Computed values

[DFT (r2SCAN)] SnNb2C MAX phase: ΔH_f = -0.49 eV atom⁻¹
[DFT (r2SCAN)] Au3Mg2 (I4/mmm): ΔH_f = -0.53 eV atom⁻¹
[DFT (r2SCAN)] Zr5LuGe4 (P4/m): ΔH_f = -0.85 eV atom⁻¹
[DFT (r2SCAN)] TiAlLiO4 (P4_322): ΔH_f = -3.10 eV atom⁻¹
[r2SCAN+U] Sr7Cu8GeO16 (I4mm): ΔH_f = -1.82 eV atom⁻¹
[DFT (r2SCAN)] Tl2TeS3 (Pnma): ΔH_f = -0.29 eV atom⁻¹
[hybrid DFT (HSE06)] ZrBiO4 (P-1): ΔH_f = -2.21 eV atom⁻¹
[DFT (r2SCAN)] CdTl2Te2 (Ibam): ΔH_f = -0.41 eV atom⁻¹
[r2SCAN+U] TiGaNaO4 (Pmmn): ΔH_f = -2.58 eV atom⁻¹
[DFT (r2SCAN)] Ir3Cr (Pm-3m): ΔH_f = -0.25 eV atom⁻¹
[DFT (r2SCAN)] RbIn11(PF6)12 (P-3m1): ΔH_f = -2.66 eV atom⁻¹
[r2SCAN+rVV10] ScAlN2 (Pna21): ΔH_f = -1.78 eV atom⁻¹
[DFT (r2SCAN)] W2Sm2C3 (C2/m): ΔH_f = -0.35 eV atom⁻¹
[DFT (r2SCAN)] AlIr3Pr2 (P6_3/mmc): ΔH_f = -0.83 eV atom⁻¹
[r2SCAN+rVV10] Cd2AgY (Cmcm): ΔH_f = -0.30 eV atom⁻¹
[DFT (r2SCAN)] PrHfPt (P4/nmm): ΔH_f = -0.92 eV atom⁻¹
[r2SCAN+rVV10] chalcopyrite ZnGeSb2: ΔH_f = -0.03 eV atom⁻¹
[DFT (r2SCAN)] BeHf6N4 (C2/m): ΔH_f = -1.37 eV atom⁻¹
[DFT (r2SCAN)] GaV3N (Cmcm), no spin: ΔH_f = -0.77 eV atom⁻¹
[r2SCAN+rVV10] Ga2Mg5La (Amm2): ΔH_f = -0.19 eV atom⁻¹
[DFT (r2SCAN)] BaK (R-3m): ΔH_f = 0.02 eV atom⁻¹
[DFT (r2SCAN)] YPd3Au2 (P6/mmm): ΔH_f = -0.55 eV atom⁻¹
[SCAN] rhombohedral Bi2Se3 (R-3m): ΔH_f = -0.31 eV atom⁻¹ [expt.: formation enthalpy = -33.5 kcal/mol (298 K, high-temperature calorimetry)]
[DFT (PBEsol)] MnIn15Te8S16 (Cm): ΔH_f = -0.42 eV atom⁻¹
[DFT (r2SCAN)] Ga2AuGd (Cmcm): ΔH_f = -0.70 eV atom⁻¹
[r2SCAN+rVV10] Hg8Cd3IrTe8S4 (Cm): ΔH_f = -0.20 eV atom⁻¹
[hybrid DFT (HSE06)] Ti15Cu8GeO40 (P1): ΔH_f = -2.46 eV atom⁻¹
[r2SCAN+rVV10] Pb27Ti2WO33 (P1): ΔH_f = -1.51 eV atom⁻¹
[DFT (r2SCAN)] Cr3AlC2 (P63/mmc): ΔH_f = -0.06 eV atom⁻¹
[r2SCAN+U] Fe2LiF6 (P4_2nm): ΔH_f = -2.74 eV atom⁻¹
[DFT (r2SCAN)] Ba2SiS4 (Pnma): ΔH_f = -1.89 eV atom⁻¹
[HSEsol] Sc16HgGe7Se32 (P-43m): ΔH_f = -1.40 eV atom⁻¹